Calculated properties

| Compound | Space group | Functional | Result |
|---|---|---|---|
| Cm3Si6N11 | P4bm | r2SCAN | total magnetic moment 7 μB per formula unit; saturation magnetization 0.33 T |
| Bi1 In9 Sn2 | P4/mmm | r2SCAN | interband ε2 at 3 eV 7.6; interband ε2 at 5 eV 1.4 |
| NiRuTeO6 | P-31c | r2SCAN+U | minimum Te–O interatomic distance 1.96 angstrom; minimum Ru–O interatomic distance 1.98 angstrom; minimum Ni–O interatomic distance 2.12 angstrom |
| CoSn2F6·6H2O | P-1 | r2SCAN+U+rVV10 | electron occupation of the 2p subshell per oxygen atom 5.1; occupied O 2p band centre relative to the VBM -4.64 eV; electron occupation of the 1s subshell per hydrogen atom 0.3; occupied H 1s band centre relative to the VBM -7.67 eV; electron occupation of the 2p subshell per fluorine atom 5.6; occupied F 2p band centre relative to the VBM -3.82 eV |
| La4CoCl5 | C2/m | r2SCAN+rVV10 | minimum La–Co interatomic distance 2.34 angstrom; minimum La–Cl interatomic distance 2.91 angstrom |
| CaHg2TeO6 | R-3 | r2SCAN | electron occupation of the 5d subshell per mercury atom 9.9; occupied Hg 5d band centre relative to the VBM -4.99 eV; electron occupation of the 5s subshell per tellurium atom 0.7; occupied Te 5s band centre relative to the VBM -9.41 eV; electron occupation of the 5p subshell per tellurium atom 1.2; occupied Te 5p band centre relative to the VBM -5.28 eV |
| Ba1 Cu1 O10 Si4 | P4/ncc | r2SCAN+U | average QTAIM atomic volume of Ba 24.4 Å3; average QTAIM atomic volume of Cu 14.1 Å3; average QTAIM atomic volume of Si 2.8 Å3; average QTAIM atomic volume of O 17.5 Å3 |
| Tl2CaP2O6 | R-3m | r2SCAN shifted to the HSE06 gap with spin–orbit coupling | ordinary index no at 589 nm (E ⊥ c) 2.00; RI at 589 nm (along c) 1.98 |